crystal & system & theory & remark & O–Hf bond length [Å] & substrate–adsorbate bond distance d(O–Hf) [Å] & H···acceptor distance of the hydrogen bond accepted from O [Å] \\
\hline
hydroxylated monoclinic HfO2(-111) surface (2.3 terminal OH/nm², 2.3 bridging OH/nm²) & surface O atom (bonded to Hf, and to Hf of the adsorbate; accepting an H bond from O; level with the adsorbate-free surface's top heavy atom) beside the adsorbed product of the step O-H* + HfCp2Me2 → O-Hf(C5H5)2Me* + CH4, adsorbed at an areal density of 0.76/nm² & r²SCAN+rVV10 & the product may have lower forms & 2.00 & 1.94 & 1.85 \\